Simulation summary

At the Quantum ESPRESSO (PBE, equivalent core) level, H3C–Si–Si–H dimers at +2% strain shows a Si 2p shift of the left atom of 0.29 eV and a Si 2p shift of the right atom of 0.18 eV.